Task: estimate the DFT-HSE06 result for AgIr2Sn2 (No. 164).
Answer: lowest Γ-point phonon frequency excluding acoustic modes (imaginary reported as negative) 75.04 cm-1

Task: estimate the DFT-PBEsol result for Hf3PtCu2 (No. 123).
Answer: in-plane ρλ product 11.36 10⁻¹⁶ Ω m², (ρλ)_c 13.65 10⁻¹⁶ Ω m², Poisson's ratio (Hill) 0.377, polycrystalline longitudinal sound velocity 3.897 km/s, aggregate shear-wave velocity VS 1.732 km/s and ΘD (elastic) 227.1 K

Task: estimate the AM05 result for hexagonal close-packed titanium (+2.4% biaxial strain in the (10-10) plane) (remark: without LO-TO splitting).
Answer: highest-frequency Γ mode without LO–TO splitting 158 cm-1

Q: What does DFT-PBEsol give for WRuRhPt (No. 47)?
A: The electronic density of states near the Fermi level (within about 0.2 eV) is 0.808 states/eV per atom, the mean magnitude of the group velocity on the Fermi surface is 3.719 10⁵ m/s, the Voigt–Reuss–Hill shear modulus is 181.0 GPa, the aggregate Young's modulus Y (VRH) is 459.2 GPa, the Poisson's ratio (Hill) is 0.269 and the polycrystalline longitudinal sound velocity is 5.798 km/s.